Computed values

At the DFT (LDA) level, trigonal ZrSSe (space group No. 156) shows an enthalpy of formation of -1.52 eV atom⁻¹.
At the SevenNet-l3i5 (machine-learned potential) level, cubic Sn₄Ge₃C (space group No. 215) shows an enthalpy of formation of 0.33 eV atom⁻¹.
At the DFT-PBEsol level, cubic Cs₂SiF₆ (cesium hexafluorosilicate) (space group No. 225) shows an enthalpy of formation of -3.18 eV atom⁻¹. When it is measured, the formation enthalpy is -2801 kJ/mol (298 K).
At the PET-OMAD-S (machine-learned potential) level, TiAl (space group P-6m2) shows an enthalpy of formation of -0.24 eV atom⁻¹. In the lab, TiAl (P4/mmm) shows a formation enthalpy of -17.4 kcal/mol (298 K).
At the DFT-PBE level, orthorhombic W₃SiGe₅ (space group No. 42) shows an enthalpy of formation of 0.02 eV atom⁻¹.
At the DFT-PBE level, RhNiAs (space group P4/nmm) (remark: doubtful: it includes the strain energy of another functional's geometry) shows an enthalpy of formation of -0.36 eV atom⁻¹.
According to MACE-MPA-0+D3(BJ) (machine-learned potential), monoclinic W₂Se₃Te (space group No. 12) has an enthalpy of formation of -0.46 eV atom⁻¹.
According to PET-MAD-S 1.6 (machine-learned potential), cubic Pb₃SiGe₄ (space group No. 215) has an enthalpy of formation of 0.22 eV atom⁻¹.
According to optB88-vdW, monoclinic Mo₂As₃P (space group No. 8) (remark: doubtful: it includes the strain energy of another functional's geometry) has an enthalpy of formation of -0.25 eV atom⁻¹.
According to DFT-PBE, monoclinic Sn₂Si₃Ge (space group No. 8) has an enthalpy of formation of 0.10 eV atom⁻¹.
At the DFT-PBE level, orthorhombic MoTaWNb₂ (space group No. 38) shows an enthalpy of formation of -0.09 eV atom⁻¹.
According to DFT (r2SCAN), trigonal CO₂ (carbon dioxide) (space group No. 152) (remark: doubtful: it includes the strain energy of another functional's geometry) has an enthalpy of formation of -0.84 eV atom⁻¹.